Task: estimate the PBE+D3(BJ) result for ordered NbS₀.₇₅Se₁.₂₅ (space group P3m1).
Answer: cell length a 3.379 angstrom and lattice parameter c 23.80 angstrom

Task: estimate the GGA-PBEsol result for face-centered cubic Ti.
Answer: cell length a 4.049 angstrom, density ρ 4.789 g/cc, ⟨dNN⟩ 2.863 angstrom and shortest interatomic distance 2.863 angstrom
Measurements on Ti (fcc, Fm-3m) find a = 4.116 Å (film, nanostructure, nanocrystalline, ECR plasma sputtered on NaCl, X-ray and electron diffraction). Measurements on Ti (α, hexagonal, P63/mmc) find a density of 4.5 g/cm³.

Q: What does GGA-PBEsol give for Si incorporated on the As sublattice in AlIn₂P₂As (space group I4̄m2) (1 in 5)?
A: The cell length a is 4.075 angstrom, the lattice parameter c is 17.63 angstrom, the avg. dopant–NN distance (4 neighbors) is 2.543 angstrom and the ΔV_atom/V_atom is -0.173 %.

Q: What does GGA-PBEsol give for MgZn₂S₃ (space group R3m)?
A: The cell length a is 3.851 angstrom, the lattice parameter c is 28.45 angstrom, the density ρ is 3.426 g/cc, the ⟨dNN⟩ is 2.339 angstrom and the shortest interatomic distance is 2.320 angstrom.

Q: What does r²SCAN give for F substituting for O (4-fold site) in Sr2GaTaO6 (space group I4/m) (1 in 18)?
A: The cell length a is 5.597 angstrom, the lattice parameter c is 7.907 angstrom, the avg. dopant–NN distance (2 neighbors) is 2.148 angstrom and the ΔV_atom/V_atom is 1.013 %.

Task: estimate the GGA-PBE result for zinc-blende Si₀.₅Ge₀.₅.
Answer: cell length a 5.612 angstrom, density ρ 3.784 g/cc, ⟨dNN⟩ 2.430 angstrom and minimum pair distance r_min (H atoms omitted) 2.430 angstrom

Q: What does GGA-PBE give for TaNbCP (space group P6̄m2)?
A: The cell length a is 4.040 angstrom, the lattice parameter c is 4.676 angstrom, the density ρ is 7.962 g/cc, the ⟨dNN⟩ is 2.332 angstrom and the shortest interatomic distance is 2.332 angstrom.

Task: estimate the GGA-PBE result for ordered Mg₀.₅Zn₀.₅Se (space group R3m).
Answer: cell length a 4.141 angstrom, lattice parameter c 20.36 angstrom, density ρ 4.081 g/cc, ⟨dNN⟩ 2.509 angstrom and shortest interatomic distance 2.479 angstrom